| formula | symmetry | case | theory | result |
|---|---|---|---|---|
| Zn4Se2STe | Pm | - | DFT (PBEsol) | mean atomic volume 22.9 Å3/atom |
| Al4HfZrO10 | Amm2 | - | DFT (PBEsol) | heat of formation -3.23 eV per atom |
| GeSb2Se4 | R3m | - | rev-vdW-DF2 | modulus of rigidity (Hill average) 24.31 GPa; E_Hill 60.24 GPa; single-crystal elastic constant C11 87.47 GPa; single-crystal elastic constant C12 24.64 GPa; single-crystal elastic constant C13 24.15 GPa; single-crystal elastic constant C33 43.94 GPa |
| RuNiAl6 | P-6m2 | (11-20) face, thickness t = 8.4 Å | DFT (PBE) | work function φ 4.62 eV |